DFT results

A two-dimensional crystal of C1 Ge1 (+1.6% uniaxial strain along a shortest lattice vector, other dimensions held) was studied in GFN1-xTB (tight binding), where its calculated band gap equals 2.33 eV.

Ge1 O6 Si2 in No. 21 (-2% uniaxial strain along [100]) was studied in PBE0@PBE, where its calculated band gap equals 7.30 eV.

Ge1 Pt2 in No. 194 was studied in TPSS, where its density of states within about 0.2 eV of the Fermi level equals 0.533 states/eV per atom.

Within TPSS, B1 AgF (-1.2% uniaxial strain along [001]) is found to have a mean Fermi velocity of 2.200 10⁵ m/s.